With B3LYP-D4/C-PCM with no outer waters, we obtain for aqueous-phase [AsO2(H3SiO4)2]− (tetrahedral, singlet, ligand bound by 2 O, protonated at O ×6; ligand, in any protonation state: silicate) a length of the shortest bond between As and the ligand's O of 1.771 Å, a longest As–O(L) distance of 1.781 Å, a shortest As–O_oxo bond distance of 1.640 Å and a longest As–oxo bond length of 1.674 Å.